DFT results

Formula, Space group, Theory, Shear modulus [GPa], E-modulus [GPa]
Pr3Rh2Tl3, P-62m, r2SCAN, 27, 73
beta-silicon triboride, -, r2SCAN, 139, 325
orthorhombic Cd4Te3Se, "Pmm2, No. 25", r²SCAN+rVV10, 14, 37
Zr2IrZn, P21/m, r2SCAN, 54, 143